compound	symmetry	case	theory	remark	result
Sr3Zn2Sn4	-	(110) film, about 9 Å thick (on the ordered crystal's own axes), with Si for the outermost Sn	r2SCAN meta-GGA	-	density of states within about 0.2 eV of the Fermi energy 0.366 states/eV per atom
BaSr(110) slab	I4_1/amd, tetragonal	film thickness 10.1 Å	WC	-	density of states within about 0.2 eV of the Fermi energy 0.708 states/eV per atom
Mg3Ir2CuIn3	P-62m	-	HSE06 hybrid DFT	doubtful	density of states within about 0.2 eV of the Fermi energy 0.367 states/eV per atom
UCoP2	P4/nmm, tetragonal	-	DFT (PBEsol)	-	density of states within about 0.2 eV of the Fermi energy 1.616 states/eV per atom; spin polarisation near the Fermi level 41.65 %; maximum local spin moment 1.024 μB
YGeBi(001) slab	Cmcm, orthorhombic	film thickness 12.4 Å	r2SCAN+rVV10+SOC	-	density of states within about 0.2 eV of the Fermi energy 0.434 states/eV per atom
HfZrGe2	Pmc21	-	r2SCAN+D3(BJ)	-	density of states within about 0.2 eV of the Fermi energy 0.191 states/eV per atom
FePt2Ni8(100) slab	C2/m, monoclinic	film thickness 18.5 Å	r2SCAN meta-GGA	-	density of states within about 0.2 eV of the Fermi energy 0.841 states/eV per atom; spin polarisation near the Fermi level -63.83 %; maximum local spin moment 3.199 μB
CaMg4Ag2(001) slab	P4_2/mnm, tetragonal	film thickness 4.5 Å	r2SCAN meta-GGA	doubtful	density of states within about 0.2 eV of the Fermi energy 0.470 states/eV per atom
La3PdSn3Ge2(10-10) slab	P-62m, hexagonal	film thickness 19.8 Å	r2SCAN+SOC	doubtful: the cells may differ in a second way, such as a distortion that only some of them made, so their differences needn't come from the stated change	density of states within about 0.2 eV of the Fermi energy 0.404 states/eV per atom
AuAgIn	I4mm	(100) surface, 10.7 Å film	r2SCAN+SOC	-	density of states within about 0.2 eV of the Fermi energy 0.297 states/eV per atom
ZrTiSn	P4/nmm, tetragonal	-	r2SCAN meta-GGA	-	density of states within about 0.2 eV of the Fermi energy 0.904 states/eV per atom
Y2Cu2Ga(100) slab	Immm, orthorhombic	film thickness 8.2 Å	r2SCAN meta-GGA	-	density of states within about 0.2 eV of the Fermi energy 0.829 states/eV per atom
PdZn3	I4/mmm	-	DFT (PBEsol)	-	density of states within about 0.2 eV of the Fermi energy 0.222 states/eV per atom; mean Fermi velocity ⟨vF⟩ 10.46 10⁵ m/s
BaIrIn2(110) slab	Cmcm, orthorhombic	film thickness 8.2 Å	r2SCAN meta-GGA	-	density of states within about 0.2 eV of the Fermi energy 0.743 states/eV per atom
AgAl3	Pmmn	(010) surface, 8.0 Å film	DFT (PBEsol)	doubtful	density of states within about 0.2 eV of the Fermi energy 0.347 states/eV per atom
Ca3Ni2Ga3(010) slab	C2/m, monoclinic	film thickness 8.2 Å	r2SCAN meta-GGA	-	density of states within about 0.2 eV of the Fermi energy 0.485 states/eV per atom